DFT results

Within transition-state theory on HSE06-D3(BJ)//r²SCAN+rVV10, the reaction O-H* + Hf(MeCp)2Me2 → O-Hf(MeCp)2Me* + CH4 (Hf(MeCp)2Me2 = dimethylbis(methylcyclopentadienyl)hafnium) on methylated a-SiO2 slab modeling SiOCH, bearing 2.8 Si-CH3 groups and 1.4 OH groups per nm² (1.45 nm² cell, gas at 10 Pa) (remark: r2SCAN+rVV10 missed its lab check on sticking probabilities; one patch of a glass that a learned potential made; the slab may have a lower form) is found to have a log₁₀ of the net reaction rate per surface site (s⁻¹) at 150 °C, side reactions ignored of 2.6, a log₁₀ of the net reaction rate per surface site (s⁻¹) at 250 °C, side reactions ignored of 1.6, a log₁₀ of the net reaction rate per surface site (s⁻¹) at 350 °C, side reactions ignored of 0.9 and a log₁₀ of the net reaction rate per surface site (s⁻¹) at 450 °C, side reactions ignored of 0.5.